Ti (112̄0)/single-layer GaTe junction by r2SCAN+rVV10 with HSE06 band edges (remark: the sheet didn't stay whole; this method failed a lab check: a barrier's change between two contacts, against spectra) -> φ_Bn 1.201 eV, φ_Bp 0.922 eV
NbRh/ZnO (0001) interface by r2SCAN -> specific interface energy γ_i -1.49 J m⁻²
CuZn(110) on BeO(11−20) (wurtzite structure) by r2SCAN+rVV10 -> interfacial distance 2.82 Å
AlAsSb (12.5% Sb)/AlGaAs (25% Al), coherently strained to (001)-oriented AlAs₀.₈₇₅Sb₀.₁₂₅ by HSE06 + spin-orbit coupling -> CBM of Al₀.₂₅Ga₀.₇₅As relative to AlAs₀.₈₇₅Sb₀.₁₂₅ -0.056 eV, VBM of AlAs₀.₈₇₅Sb₀.₁₂₅ relative to Al₀.₂₅Ga₀.₇₅As -0.247 eV, computed E_g(AlAs₀.₈₇₅Sb₀.₁₂₅) 1.745 eV, computed E_g(Al₀.₂₅Ga₀.₇₅As) 1.441 eV
I-42d AgAlSe2(110) on P-4m2 AlInP2(100) [zincblende (110)], fit 2 by HSE06 (remark: this method missed its lab check) -> VBM of AgAlSe₂ relative to AlInP₂ -0.34 eV, CBM of AgAlSe₂ relative to AlInP₂ -0.21 eV
orthorhombic Au₂O₃ (010) deposited on cubic GaP (110) by r2SCAN+rVV10 with HSE06 band edges -> VBM of Au₂O₃ relative to GaP -1.26 eV, CBM of Au₂O₃ relative to GaP -0.97 eV
Re₃Pd/Al₂O₃ interface by r2SCAN with HSE06 band edges (remark: a learned potential made the glass; doubtful) -> φ_Bp 4.072 eV
Au₃In/6H-SiC (0001̄) interface by r2SCAN -> specific interface energy γ_i 1.39 J m⁻²
Ta (110)/single-layer GeSe junction by r2SCAN+rVV10 with HSE06 band edges (remark: the sheet didn't stay whole; this method failed a lab check: a barrier's change between two contacts, against spectra) -> φ_Bn 1.127 eV, φ_Bp 0.743 eV
Be/N-terminated diamond (100) interface by r2SCAN -> specific interface energy γ_i 0.90 J m⁻²
Pd₂Ge/F-terminated diamond (111) interface by r2SCAN with HSE06 band edges (remark: this method failed its lab check) -> φ_Bn 0.79 eV, φ_Bp 4.50 eV
tetragonal AlInP₂ (100) [zincblende (110)] deposited on tetragonal CuInS₂ (110) by HSE06 (remark: not checked against measurements) -> VBM of AlInP₂ relative to CuInS₂ 0.11 eV, CBM of AlInP₂ relative to CuInS₂ 1.10 eV